Simulation summary

Formula; Space group; Functional; Bulk modulus [GPa]
MgPdAgIn intermetallic; F-43m; r²SCAN; 102
C14H12ClNO; Pc; r²SCAN+rVV10; 12
MgRu2Si2 (magnesium ruthenium silicide); P4/mbm; r²SCAN; 198
Fe3Ir; P4/mmm; r²SCAN; 218
Ba3W2O9 (barium tungsten oxide); R-3m; r²SCAN; 109
La3Zn11 intermetallic; Immm; r²SCAN; 71
VRuPd intermetallic; Cmc21; r²SCAN; 231
AuAlS2 (gold aluminum sulfide); Pccm; r²SCAN+rVV10; 30
SrBi2B4O10; P-1; r²SCAN; 59
Fe2Pd6Cu intermetallic; Fmmm; r²SCAN; 176
Cr2TeO6; P42/mnm; r²SCAN+U; 222
NaMg4V3O12; I-42d; r²SCAN; 118
C22H28N2O4; P-1; r²SCAN+rVV10; 14
Ba2Rh5Si4 (barium rhodium silicide); Fmmm; r²SCAN; 117
CaSc5Pd6 intermetallic; Cmmm; r²SCAN; 105
MgZn2Ti3O8; C2/m; r²SCAN+U; 172
Y2MgAl2 intermetallic; Cmmm; r²SCAN; 58
Ba2Mg2GeSi; P-6m2; r²SCAN; 36
C2H5N3NaO4PS; P-1; r²SCAN+rVV10; 24
Sr2BiRuO6 (strontium bismuth ruthenium oxide); P21/c; r²SCAN; 138
MgSn2F6 (magnesium tin fluoride); P21/c; r²SCAN; 10
Fe2B7 (iron boride); Pbam; r²SCAN; 267
CaAg3Al2 intermetallic; P6/mmm; r²SCAN; 81
ZrTa5C6 (zirconium tantalum carbide); C2/m; r²SCAN; 321